Simulation summary

When V_O near the interface of SiO2 on Si0.75Ge0.25(001), Si0.75Ge0.25 lattice-matched in plane to Si (0.2 Å into the Si0.75Ge0.25 from interface 2, at a site bonded to 2 Si) is calculated with HSE06 hybrid DFT (remark: one site in one model; one charge is only metastable; a charge may be bound only by the small cell; this method missed its lab check; includes rebonding), the vertical trap level above EV of Si0.75Ge0.25, charge state +2 → +1 is -0.04 eV, the structural relaxation energy after vertical charging, q = +2 to q = +1 is 1.00 eV and the configuration-coordinate difference ΔQ between the +2 and +1 charge states is 8.6 amu^½ Å. When a Ge vacancy near the interface of pseudomorphic Si0.75Ge0.25 on Si(001) (7.6 Å into the Si0.75Ge0.25 from interface 1, at a site bonded to 2 Ge + 2 Si) is calculated with HSE06 hybrid DFT (remark: one site in one model; one charge is only metastable; this method missed its lab check), the vertical trap level above EV of Si0.75Ge0.25, charge state +1 → 0 is 0.06 eV, the structural relaxation energy after vertical charging, q = +1 to q = 0 is 0.17 eV and the configuration-coordinate difference ΔQ between the +1 and 0 charge states is 4.9 amu^½ Å.